Calculated properties

Compound & Space group & Case & Theory & Theoretical minimum vertical band gap [eV] \\
\hline
Janus SnSSe & P3m1, #156 & 4 GPa & HSE06 & 1.723 \\
TiSnO$_4$ & Pnc2, #30 & under uniaxial strain of -2.4% in the [010] direction & GLLB-SC & 5.040 \\